First-principles data

1. gas-phase dissociative ionization e⁻ + SH(OiPr) → SH + OiPr⁺ (rearranged) + 2 e⁻: r²SCAN-D4//ωB97X-D3(BJ) (remark: not checked against measurements) thermochemical onset at 0 K 8.08 eV
2. loss of I⁻ from CFBrI2 on gas-phase electron attachment to leave neutral CFBrI: B2GP-PLYP-D3(BJ)//ωB97X-D3(BJ) (remark: not checked against measurements) thermochemical onset at 0 K -1.08 eV
3. polar dissociation of an isolated CF2I2 molecule to CFI2⁺ and F⁻ by electron impact: PBE0-D3(BJ)//ωB97X-D3(BJ) (remark: not checked against measurements) thermochemical onset at 0 K 9.06 eV
4. e + Ni(CO)3(PF3) → PF3 + Ni(CO)3+ + 2e (dissociative ionization, gas phase): B2GP-PLYP-D3(BJ)//ωB97X-D3(BJ) (remark: not checked against measurements; the double hybrid and the other functionals disagree) thermochemical onset at 0 K 11.17 eV
5. gas-phase dissociative electron attachment e⁻ + WCp(CO)2(NO) → W(CO)2(NO) + Cp⁻: B2GP-PLYP-D3(BJ)//ωB97X-D3(BJ) (remark: not checked against measurements; spin-contaminated) thermochemical onset at 0 K 4.37 eV
6. the gas-phase ion-pair formation e⁻ + Mo(OMe)4 → Mo(OMe)3⁺ + OCH3⁻ + e⁻: ωB97M-V//ωB97X-D3(BJ) (remark: not checked against measurements; a ground state's spin is unsure) thermochemical onset at 0 K 8.10 eV
7. the gas-phase ion-pair formation e⁻ + SiMe(NHMe) → SiMe⁻ + NHMe⁺ (rearranged) + e⁻: r²SCAN-D4//ωB97X-D3(BJ) (remark: not checked against measurements) thermochemical onset at 0 K 9.27 eV
8. the gas-phase dissociative electron attachment e⁻ + In(NMe2)2 → In(NMe2) + NMe2⁻: PBE0-D3(BJ)//ωB97X-D3(BJ) (remark: not checked against measurements) thermochemical onset at 0 K 0.19 eV